First-principles data

beta-Sn, uniaxial strain ε = +0.5% along [100] by optB88-vdW => near-Fermi-level density of states (DOS, window half-width ≈ 0.2 eV) 0.545 states/eV per atom, Fermi-surface average of vF 11.53 10⁵ m/s, strain energy 0.108 meV/atom, uniaxial stress (+ tensile, − compressive) 0.165 GPa
Au3Ag2 in C2/m by r2SCAN => near-Fermi-level density of states (DOS, window half-width ≈ 0.2 eV) 0.249 states/eV per atom